Calculated properties

the RPA on the rivals' mixture (on r2SCAN's orbitals) predicts that Y₄BiTe₃ (yttrium bismuth telluride) [I4/mmm] has a RPA energy with respect to decomposition products of 32 meV atom⁻¹.